Compound & Symmetry & Theory & Calculated band gap [eV] & experiment \\
\hline
Au3Mn6Y & P4/mmm, no. 123 & r2SCAN & 0.00 & - \\
Co2Li3O11P3 & P1, no. 1 & r2SCAN+U & 3.79 & - \\
N2ScZr & P4/mmm, no. 123 & PBEsol & 0.00 & - \\
F3InMn & Pm-3m, no. 221 & r2SCAN+U & 3.25 & - \\
ClK2LaS4 & I-42d, no. 122 & HSE06 & 3.61 & - \\
Ag2AlInSe4 & I-4, no. 82 & DD-r2SCANH with spin-orbit coupling & 1.84 & - \\
In2Te3 & Pnnm, no. 58 & r2SCAN+rVV10 & 0.72 & In2Te3 (sphalerite, high-temperature, F-43m): band gap 1.0 eV (298 K, approximate) \\
CoCuGd6Mg & Immm, no. 71 & r2SCAN & 0.00 & - \\
Ra2AcBiO6 & Fm-3m & HSE06 & 3.42 & - \\
AlBiO3 & Cm, no. 8 & DD-r2SCANH with spin-orbit coupling & 3.45 & - \\
F4LuNa & P4/mmm, no. 123 & HSE06 & 8.94 & - \\
O7P2Te & Cc, no. 9 & HSE06 & 5.37 & - \\